Computed values

RhSi (space group Pnma), O trapped at a vacancy of Rh, O next to 3 Si, including the vacancy's formation, O taken from O2 gas, removed Rh referred to the pure element by RPBE on rescaled r2SCAN geometries (remark: not checked against measurements) → solution energy E_sol excluding zero-point energy 0.59 eV, zero-point-corrected dissolution energy (zero-point term from r²SCAN) 0.63 eV
an extra Mg atom in phosphosilicate glass with one P to eight Si, charge +1, Fermi level at mid-gap, mean over cells' lowest sites by r²SCAN (remark: not checked against measurements; the glass is a bond-switching model; an electronic state is unsure) → dissolution energy relative to bulk Mg -0.29 eV, dissolution energy with respect to a free Mg atom -2.00 eV
Cu interstitial in a-Al2SiO5, in charge state +2, E_F = (E_VBM + E_CBM)/2, averaged over the most favourable site per cell by r²SCAN (remark: not checked against measurements; a learned potential made the glass) → dissolution energy relative to bulk Cu 2.87 eV, dissolution energy with respect to a free Cu atom -1.03 eV
orthorhombic molybdenum mononitride (MoN) (space group Pnma), point defect H_i, lowest-energy site, H referenced to gas-phase H2 by PBEsol on rescaled r2SCAN geometries (remark: not checked against measurements; the defect's cell may have distorted, which slightly raises its energy) → solution energy E_sol excluding zero-point energy 1.89 eV, zero-point-corrected dissolution energy (zero-point term from r²SCAN) 2.01 eV
cubic RuTi (space group Pm-3m), point defect Mo_Ru, chemical potentials bounded by the elemental phases or spontaneous vacancy formation, competing compounds not considered by PBEsol on r2SCAN geometries (remark: not checked against measurements) → Mo impurity formation energy in the Ru-rich limit, referenced to bulk Mo 0.88 eV, Mo impurity formation energy in the Ti-rich limit, referenced to bulk Mo -0.63 eV
Si40O40N18C10H14 model of amorphous SiOCN with 11 at.% hydrogen, one HF molecule, lowest-energy site in one cell, centered 2.15 Å from the nearest atom of the pristine glass, shortest contact H–O 1.58 Å by r2SCAN+rVV10 (remark: not checked against measurements; the glass is a bond-switching model; for the intact gas, which may also react with the glass) → insertion energy (from the gas phase, negative when bound) -0.66 eV, zero-point vibrational energy (ZPVE) correction to the solution energy 0.08 eV
added Cu atom in a-Si:H (H content 10 at.%), in charge state +1, E_F = (E_VBM + E_CBM)/2, averaged over the most favourable site per cell by PBEsol on r2SCAN geometries (remark: not checked against measurements; a learned potential made the glass; the glass settled further in some cells) → dissolution energy relative to bulk Cu 0.10 eV, dissolution energy with respect to a free Cu atom -3.97 eV
hexagonal zirconium (Zr) (space group P63/mmc), bound vacancy–oxygen pair, relative to the vacancy-free host, O adjacent to 5 Zr, H2O as O source and H2 as by-product by RPBE on rescaled r2SCAN geometries (remark: not checked against measurements; a site further from the vacancy may bind it more) → solution energy E_sol excluding zero-point energy -0.72 eV, zero-point-corrected dissolution energy (zero-point term from r²SCAN) -0.94 eV
cubic tungsten (W) (space group Im-3m), point defect N_i, lowest-energy site, N coordinated by 6 W, N from NH3 with H2 released by RPBE on rescaled r2SCAN geometries (remark: the same calculation in r2SCAN missed its lab check on heats of solution) → solution energy E_sol excluding zero-point energy 2.61 eV, zero-point-corrected dissolution energy (zero-point term from r²SCAN) 2.21 eV
cubic ruthenium monosilicide (RuSi) (space group Pm-3m), point defect O_i, ground-state site, O source: H2O, by-product: H2 by r2SCAN+rVV10 on rescaled r2SCAN geometries (remark: not checked against measurements) → solution energy E_sol excluding zero-point energy 4.13 eV, zero-point-corrected dissolution energy (zero-point term from r²SCAN) 3.90 eV
Mo interstitial in a-SiO2, charge 0 e, most stable site in each amorphous cell, cell-averaged by DD-PBE0 on r2SCAN geometries (remark: not checked against measurements; a learned potential made the glass) → dissolution energy with respect to a free Mo atom -0.55 eV
an extra Al atom in amorphous Zn2SiO4, charge +1, Fermi level at mid-gap, mean over cells' lowest sites by DD-PBE0 on r2SCAN geometries (remark: not checked against measurements; a learned potential made the glass) → dissolution energy with respect to a free Al atom -7.40 eV
cubic tantalum carbide (TaC) (space group Fm-3m), point defect Ni_Ta by PBEsol on r2SCAN geometries (remark: not checked against measurements) → E_sol(Ni), μ_Ni = E_bulk(Ni), μ_Ta = E_bulk(Ta) 3.81 eV
amorphous SiOC (9 at.% C, no H, modeled as Si42C10O64), one Kr atom, lowest-energy site in one cell, centered 3.57 Å from the nearest atom of the pristine glass, shortest contact Kr–O 3.57 Å by PBE0-D3(BJ) on r2SCAN+rVV10 geometries (remark: not checked against measurements; the glass is a bond-switching model) → insertion energy (from the gas phase, negative when bound) -0.33 eV
NiAl (space group Pm-3m), Mn on Ni's site, rich limits set by the pure elements or spontaneous vacancies, ignoring other compounds by RPBE on r2SCAN geometries (remark: not checked against measurements) → Mn impurity formation energy in the Ni-rich limit, referenced to bulk Mn 1.16 eV, Mn impurity formation energy in the Al-rich limit, referenced to bulk Mn 0.12 eV
cubic rhodium (Rh) (space group Fm-3m), point defect H_i, H absorbed from H2 gas into its preferred site, coordinated to 6 Rh by RPBE on rescaled r2SCAN geometries → solution energy E_sol excluding zero-point energy 0.35 eV, zero-point-corrected dissolution energy (zero-point term from r²SCAN) 0.34 eV
cubic aluminum (Al) (space group Fm-3m), bound vacancy–oxygen pair, relative to the vacancy-free host, O adjacent to 3 Al, H2O as O source and H2 as by-product by r2SCAN+rVV10 on rescaled r2SCAN geometries (remark: not checked against measurements) → solution energy E_sol excluding zero-point energy -0.45 eV, zero-point-corrected dissolution energy (zero-point term from r²SCAN) -0.66 eV
trigonal ditungsten carbide (W2C) (space group P-31m), point defect Cu_C, lowest of the nonequivalent sites, elemental-reference or zero-vacancy-energy bounds for the rich limits, equilibrium with other compounds disregarded by optB86b-vdW on r2SCAN geometries (remark: not checked against measurements) → Cu impurity formation energy in the W-rich limit, referenced to bulk Cu 3.30 eV, Cu impurity formation energy in the C-rich limit, referenced to bulk Cu 3.46 eV
amorphous-phase Si2N2O, one Kr atom, lowest-energy site in one cell, centered 2.63 Å from the nearest atom of the pristine glass, shortest contact Kr–O 2.82 Å by PBE0-D3(BJ) on r2SCAN+rVV10 geometries (remark: not checked against measurements; a learned potential made the glass) → insertion energy (from the gas phase, negative when bound) 0.35 eV
tetragonal Ta4N5 (space group I4/m), point defect Al_i by optB86b-vdW on r2SCAN geometries (remark: not checked against measurements) → dissolution energy of Al, referenced to bulk Al 0.25 eV
an extra Rh atom in amorphous W36Si14N50, relaxed from the largest voids, mean over sites by RPBE on r2SCAN geometries (remark: not checked against measurements; a learned potential made the glass; the glass settled further at some sites) → dissolution energy relative to bulk Rh 0.61 eV
hexagonal molybdenum phosphide (MoP) (space group P-6m2), point defect Cu_i by PBEsol on r2SCAN geometries (remark: not checked against measurements) → dissolution energy of Cu, referenced to bulk Cu 3.27 eV
Au interstitial in a-Pd78Cu6Si16, seeded in the largest open-volume sites and relaxed, site-averaged by PBEsol on r2SCAN geometries (remark: not checked against measurements; a learned potential made the glass) → dissolution energy relative to bulk Au 0.55 eV
Ru interstitial in a-Ta39Al14N47, seeded in the largest open-volume sites and relaxed, site-averaged by r²SCAN (remark: not checked against measurements; a learned potential made the glass) → dissolution energy relative to bulk Ru 1.59 eV
RhAl (space group Pm-3m), O trapped at a vacancy of Rh, O next to 4 Al and 1 Rh, including the vacancy's formation, O taken from O2 gas, removed Rh referred to the pure element by r2SCAN+rVV10 on rescaled r2SCAN geometries (remark: not checked against measurements) → solution energy E_sol excluding zero-point energy -0.18 eV, zero-point-corrected dissolution energy (zero-point term from r²SCAN) -0.16 eV
cubic hafnium nitride (HfN) (space group Fm-3m), point defect Mo_Hf by RPBE on r2SCAN geometries (remark: not checked against measurements) → E_sol(Mo), μ_Mo = E_bulk(Mo), μ_Hf = E_bulk(Hf) 2.61 eV
amorphous-phase Si4O5N2, one NO molecule, lowest-energy site in one cell, centered 2.89 Å from the nearest atom of the pristine glass, shortest contact N–O 2.88 Å by r2SCAN on r2SCAN+rVV10 geometries (remark: not checked against measurements; a learned potential made the glass; the search can miss sites where the gas takes an electron or reacts) → insertion energy (from the gas phase, negative when bound) -0.12 eV
Ru2Al3 (space group I4/mmm), N trapped at a vacancy of Al, the lowest of the inequivalent Al sites, N next to 1 Al and 4 Ru, including the vacancy's formation, N taken from NH3 with release of H2, removed Al referred to the pure element by PBEsol on rescaled r2SCAN geometries (remark: not checked against measurements) → solution energy E_sol excluding zero-point energy 3.76 eV, zero-point-corrected dissolution energy (zero-point term from r²SCAN) 3.34 eV
Ga interstitial in hydrogenated amorphous silicon carbonitride (a-SiCN:H, 39 at.% H), charge 0 e, most stable site in each amorphous cell, cell-averaged by HSE06 on r2SCAN geometries (remark: not checked against measurements; the glass is a bond-switching model; the glass settled further in some cells) → dissolution energy with respect to a free Ga atom -0.92 eV
cubic titanium nitride (TiN) (space group Fm-3m), one S atom captured by the Ti monovacancy, sulfur absorbed from gaseous S2 at a site bordered by 2 N, counting the cost of creating the vacancy by moving one Ti to its elemental phase by RPBE on rescaled r2SCAN geometries (remark: not checked against measurements) → solution energy E_sol excluding zero-point energy 7.38 eV, zero-point-corrected dissolution energy (zero-point term from r²SCAN) 7.43 eV
Al interstitial in a-Ta50Si20N30, seeded in the largest open-volume sites and relaxed, site-averaged by PBEsol on r2SCAN geometries (remark: not checked against measurements; a learned potential made the glass) → dissolution energy relative to bulk Al 0.61 eV
tetragonal tungsten disilicide (WSi2) (space group I4/mmm), point defect Ag_Si by RPBE on r2SCAN geometries (remark: not checked against measurements; may not be converged with the cell's size) → E_sol(Ag), μ_Ag = E_bulk(Ag), μ_Si = E_bulk(Si) 2.61 eV